crystal & system & method & remark & per-bond log10 TST rate (rate in s⁻¹) for 1 M etchant at T = 80 °C \\
\hline
Al–N oxidation by Br$_{2}$(aq) in AlN modeled as the Al(OH)$_{2}$(H$_{2}$O)-NH$_{2}$ cluster & 3 further explicit waters, etchant at 1 mol/L, multistep oxidation & LC-ωPBE-D3(BJ)/SMD//B3LYP-D4 & this method missed its lab check; the change with temperature is unreliable; the metal has fewer neighbors than in many solids, so may react far more easily than its film; the metal may hold too few waters; ωB97M-V's barriers on metals are below measured ones & -3.6 \\